r²SCAN predicts that the (010) surface of monoclinic MoO2 (P21/c) (ending in O over O and 2 Mo) has an outward displacement of the outermost O atoms relative to the slab centre of 0.15 Å.
r²SCAN gives the (110) facet of Y3Ru4Ge13 (#223) (terminated by half a layer of Ru2Ge, with 3 Ge beneath) an outward displacement of the outermost Ru atoms relative to the slab centre of -0.22 Å and an outward displacement of the outermost Ge atoms relative to the slab centre of -1.24 Å.
r2SCAN+U predicts that the (010) facet of Rb2Ni(SeO4)2·6H2O (#14) (O-terminated, with OH beneath) has an outward displacement of the outermost O atoms relative to the slab centre of -0.01 Å.
r²SCAN predicts that the (111) facet of diamond-cubic Ge (#227) (Ge-terminated, with Ge beneath) has an outward displacement of the outermost Ge atoms relative to the slab centre of -0.03 Å.
r²SCAN predicts that the (100) facet of SrNiGe (#62) (Ge-terminated, with Sr beneath) has an outward displacement of the outermost Ge atoms relative to the slab centre of -0.17 Å.
r²SCAN predicts that the (010) facet of Sr2PO3N (#62) (O-terminated, with Sr2PON beneath) has an outward displacement of the outermost O atoms relative to the slab centre of -0.15 Å.
r²SCAN gives the (101) facet of Sr5InGe2 (#140) (terminated by half a layer of Sr, with half a layer of In, half a layer of Sr and Ge beneath) an outward displacement of the outermost Sr atoms relative to the slab centre of -0.14 Å.
r²SCAN predicts that the (001) facet of Sc2Pt (#62) (Sc-terminated, with Pt beneath) has an outward displacement of the outermost Sc atoms relative to the slab centre of -0.07 Å.
r2SCAN+rVV10 gives the (101) surface of Cs2MgCl4 (Pnma) (ending in half a plane of Cl over half a plane of Cl and CsMg) an outward displacement of the outermost Cl atoms relative to the slab centre of -0.16 Å.
r²SCAN gives the (102) facet of YMnSi (#129) (Si-terminated, with Y and Mn beneath) an outward displacement of the outermost Si atoms relative to the slab centre of -0.19 Å.
r²SCAN gives the (110) facet of Ru2AlSn (#225) (Ru2AlSn-terminated, with Ru2AlSn beneath) an outward displacement of the outermost Al atoms relative to the slab centre of -0.10 Å, an outward displacement of the outermost Sn atoms relative to the slab centre of 0.18 Å and an outward displacement of the outermost Ru atoms relative to the slab centre of -0.07 Å.
r²SCAN predicts that the (01-12) facet of Ba3(BO3)2 (#167) (O-terminated, with Ba beneath) has an outward displacement of the outermost O atoms relative to the slab centre of -0.26 Å.
r²SCAN predicts that the (100) facet of Fe3Pt (#225) (terminated by half a layer of Fe, with FePt beneath) has an outward displacement of the outermost Fe atoms relative to the slab centre of -0.22 Å.
r²SCAN gives the (100) surface of Y3ZnAl2 (P4/mmm) (ending in half a plane of ZnAl2 over 3 Y) an outward displacement of the outermost Zn atoms relative to the slab centre of -0.12 Å.
r²SCAN gives the (110) facet of TiCoPtZn (#216) (TiCoPtZn-terminated, with TiCoPtZn beneath) an outward displacement of the outermost Zn atoms relative to the slab centre of 0.14 Å, an outward displacement of the outermost Co atoms relative to the slab centre of -0.11 Å, an outward displacement of the outermost Ti atoms relative to the slab centre of -0.05 Å and an outward displacement of the outermost Pt atoms relative to the slab centre of -0.08 Å.
r²SCAN predicts that the (111) facet of Ni2CuAl (#123) (Ni2CuAl-terminated, with Ni2CuAl beneath) has an outward displacement of the outermost Cu atoms relative to the slab centre of 0.03 Å, an outward displacement of the outermost Ni atoms relative to the slab centre of -0.08 Å and an outward displacement of the outermost Al atoms relative to the slab centre of 0.06 Å.
r²SCAN gives the (001) facet of orthorhombic CrB (CrB-terminated, with CrB beneath) an outward displacement of the outermost B atoms relative to the slab centre of -0.01 Å and an outward displacement of the outermost Cr atoms relative to the slab centre of 0.05 Å.
r2SCAN+rVV10 gives the (0001) facet of Sn3Te2Se (#164) (terminated by half a layer of Se, with Sn beneath) an outward displacement of the outermost Se atoms relative to the slab centre of 0.11 Å.
r²SCAN predicts that the (100) surface of Gd2US5 (Pnma) (ending in half a plane of S over U) has an outward displacement of the outermost S atoms relative to the slab centre of -0.18 Å.
r²SCAN gives the (110) facet of LaSn (#63) (La-terminated, with Sn beneath) an outward displacement of the outermost La atoms relative to the slab centre of -0.30 Å.
r²SCAN gives the (100) surface of TbCoC2 (Amm2) (ending in half a plane of Tb over CoC2) an outward displacement of the outermost Tb atoms relative to the slab centre of -0.32 Å.
r²SCAN gives the (110) facet of lacunar spinel GaV4Se8 (#216) (Se-terminated, with Se and V beneath) an outward displacement of the outermost Se atoms relative to the slab centre of 0.12 Å.
r2SCAN+rVV10 predicts that the (112) facet of Cs2PdI2Br4 (#139) (Br-terminated, with I beneath) has an outward displacement of the outermost Br atoms relative to the slab centre of 0.00 Å.
r²SCAN gives the (110) facet of TaSi (#71) (Si-terminated, with 2 Ta beneath) an outward displacement of the outermost Si atoms relative to the slab centre of -0.06 Å.
r²SCAN gives the (021) facet of Ti (#63) (Ti-terminated, with Ti and Ti beneath) an outward displacement of the outermost Ti atoms relative to the slab centre of -0.23 Å.
r²SCAN predicts that the (110) surface of YFe4Al8 (I4/mmm) (ending in half a plane of Fe over 2 Al) has an outward displacement of the outermost Fe atoms relative to the slab centre of -0.15 Å.
r2SCAN+rVV10 gives the (0001) surface of Y2AgAuS4 (P-6m2) (ending in half a plane of Ag over S) an outward displacement of the outermost Ag atoms relative to the slab centre of -1.48 Å.
r2SCAN+rVV10 gives the (100) surface of Bi4Te5Se (C2/m) (ending in BiTe2 over Bi) an outward displacement of the outermost Bi atoms relative to the slab centre of -0.30 Å.
r2SCAN+U predicts that the (01-1) facet of SrCaCo(PO4)2 (#2) (terminated by 2 O, with O beneath) has an outward displacement of the outermost O atoms relative to the slab centre of -0.08 Å.
r²SCAN predicts that the (112) facet of CaZn2Ge2 (#139) (Ge-terminated, with CaZn2 beneath) has an outward displacement of the outermost Ge atoms relative to the slab centre of 0.03 Å.
r²SCAN gives the (110) facet of Heusler ScPd2In (ScPd2In-terminated, with ScPd2In beneath) an outward displacement of the outermost Sc atoms relative to the slab centre of -0.06 Å, an outward displacement of the outermost Pd atoms relative to the slab centre of -0.15 Å and an outward displacement of the outermost In atoms relative to the slab centre of 0.13 Å.
r2SCAN+U predicts that the (110) surface of Ge2MoO6 (C2/c) (ending in Ge over 3 O) has an outward displacement of the outermost Ge atoms relative to the slab centre of 0.34 Å.